{"formula": "Ga7AlP8", "sg": "Pm", "case": "neutral Ga vacancy (site 3 of 5), 32-atom cell", "xc": "HLE16", "M_tot per cell [μ_B]": 3.002, "maximum local spin moment [μ_B]": 0.397}